DFT results

Crystal; Case; Functional; Remark; Binding energy to the wall (positive if they attract) [eV]; Size of its energy difference between the two domains [eV]
substitutional Ca on the Hf site with a paired O vacancy at the 180° domain boundary on the (010) plane in polar Pca2₁ Hf0.5Zr0.5O2; with the tetragonal pattern reversed and the polar layers in register, which is locally Pbca, cations ordered in planes that alternate along c, charge 0, defect at (0, 0, 0) and (0.25, -0.25, 0.25) of the non-polar parent's cell, 3-fold O site, one defect per 53 Å² of wall; r2SCAN+rVV10; not checked against measurements; 0.083; 0.000